Bi2InS4I (space group C2/m), Cl substituting for S (next to 1 Bi and 2 In), 1 in 24 by HSE -> theoretical maximum bandgap in the neighbourhood of the Fermi energy 1.899 eV, theoretical occupied-unoccupied gap 0.000 eV
IrPdCuGa (space group F-43m) by GGA-PBEsol -> incompressibility 220 GPa
orthorhombic BaSrZnBi2 intermetallic (space group Cmc2_1) by PBEsol+D3(BJ) (remark: doubtful: it includes the strain energy of another functional's geometry) -> E_form -0.70 eV atom⁻¹
orthorhombic nickel bismuth oxide NiBi2O6 (space group Pnnm), neutral Ni vacancy defect (VNi), simulation box of 36 atoms by r²SCAN -> D(E) averaged from about 0.4 eV below to about 0.4 eV above E_F 0.229 states/eV per atom
hexagonal As1 Pd2 Te1 (space group P-6m2) by WC (remark: doubtful: it includes the strain energy of another functional's geometry) -> E_form -0.27 eV atom⁻¹
ThOPo (space group P4/nmm), sheet, 1 layer by DFT-LDA -> conduction band minimum below the vacuum level 4.65 eV
ReSTe (space group F-43m), Sn dopant on a Re site, 1 out of 16 by AM05 (remark: doubtful: the moment doesn't fit the electron count, so bands are partly filled on this k-mesh) -> theoretical occupied-unoccupied gap 0.000 eV
tetragonal Fe8Zn intermetallic (space group I4/mmm), (110) surface plane, 11.9 Å thin film by r²SCAN+rVV10 -> D(E) averaged from about 0.2 eV below to about 0.2 eV above E_F 0.714 states/eV per atom, spin polarization near the Fermi level -58.90 %, maximum local spin moment 3.042 μ_B
monoclinic Ge1 Si5 (space group P2), C-for-Ge substitution (CGe), 1-in-8 replacement by GFN1-xTB (tight binding) -> theoretical maximum bandgap in the neighbourhood of the Fermi energy 0.297 eV, theoretical occupied-unoccupied gap 0.297 eV
orthorhombic Be1 S1 Se2 Zn2(100) surface (space group Imm2), 5.7 Å thin film by sX-LDA -> conduction band minimum below the vacuum level 3.90 eV
orthorhombic Ca2AgIn intermetallic (space group Pmma), (110) surface plane, 9.1 Å thin film by r²SCAN (remark: doubtful: it includes the strain energy of another functional's geometry) -> surface energy γ 0.75 J/m2
tetragonal magnesium lanthanum indium nitride MgLa2InN (space group P4/mmm), Fe-for-Mg substitution (FeMg), 1-in-6 replacement by HISS -> D(E) averaged from about 0.4 eV below to about 0.4 eV above E_F 0.262 states/eV per atom, spin polarization near the Fermi level -3.23 %, cell spin magnetic moment 3.648 μ_B, maximum local spin moment 3.218 μ_B